First-principles data

| Formula | System | Method | Remark | Elastic stiffness coefficient c11 (Voigt notation) [GPa] | Elastic stiffness coefficient c22 (Voigt notation) [GPa] | Elastic stiffness coefficient c33 (Voigt notation) [GPa] | Elastic stiffness coefficient c23 (Voigt notation) [GPa] | Elastic stiffness coefficient c13 (Voigt notation) [GPa] | Elastic stiffness coefficient c12 (Voigt notation) [GPa] |
|---|---|---|---|---|---|---|---|---|---|
| polar orthorhombic (Pca21) ZrO2 with Sr on 3.12% of the cation sites and compensating vacancies on 1.56% of the O sites | (001) film at +3% biaxial strain, one quasi-random Zr31SrO63 cell, single domain, axis 1 the long one and 3 along the polarization as counted from fluorite | r²SCAN+rVV10 | not checked against measurements | 145 | 313 | 312 | 92 | 42 | 20 |